DFT results

| Crystal | Symmetry | Theory | Magnetization M [Bohr magnetons per atom] |
|---|---|---|---|
| Ca₃Au₅ | P-62m | DFT-PBE | 0.00 |
| coesite (silicon dioxide) | - | DFT-r2SCAN | 0.00 |
| Cs₂Li₃MgAs₂ | P3m1 | DFT-r2SCAN | 0.00 |
| YSbTe | P4/nmm | rev-vdW-DF2 | 0.00 |
| Sr2Ca2Pd | P4/mmm | DFT-r2SCAN | 0.00 |
| silver tetrafluoroaurate (AgAuF₄) | P4/mbm | r²SCAN+rVV10 | 0.00 |
| Ge₂TeSe | P6₃mc | r²SCAN+rVV10 | 0.00 |
| Pb₂GeBr₆ | P-31m | rev-vdW-DF2 | 0.00 |